DFT results

| compound | space group | system | method | remark | result |
|---|---|---|---|---|---|
| amorphous InGaZnO_x (In/Ga/Zn molar ratio 1/4/1) | - | Ga atom (bonded to 4 O; to 5 O without the defect; 2.02 Å from the defect) at an O vacancy (charge 0; the missing O was bonded to 1 In and 2 Ga; nearest metals Ga at 1.3 Å, In at 1.9 Å, Ga at 2.0 Å, Zn at 3.3 Å and Ga at 3.4 Å) | DFT-r2SCAN | such values missed their lab check; a learned potential made the glass | ⁷¹Ga quadrupolar coupling constant C_Q -22.2 MHz; EFG tensor asymmetry 0.81 |
| Al3 Os2 | I4/mmm, tetragonal | free-standing (001) slab, 0.71 nm thick,, 5 atomic layers, both faces Al-terminated and cut 1.26 Å above the next Os layer, 300 K, current along [110] | RPBE on rescaled r2SCAN geometries | not checked against measurements | ballistic conductance per unit width at E − EF = -0.2 eV 6.54 G₀/nm; ballistic conductance per unit width at E − EF = -0.1 eV 5.03 G₀/nm; ballistic conductance per unit width at E − EF = +0.1 eV 3.97 G₀/nm; ballistic conductance per unit width at E − EF = +0.2 eV 3.72 G₀/nm |